{"formula": "bare rutile GeO2(110)", "case": "recoil ejection of Ge from the surface, kick along the outward normal to the Ge atom, which has 5 Ge-O bonds to the surface and lies 1.48 Å below the highest atom, 1.07 nm² cell at 0 K", "xc": "r2SCAN molecular dynamics", "remark": "not checked against measurements", "estimated asymptotic outward kinetic energy of Ge for an initial recoil energy of 15.68 eV [eV]": 0.26, "estimated asymptotic outward kinetic energy of Ge for an initial recoil energy of 21.47 eV [eV]": 6.25}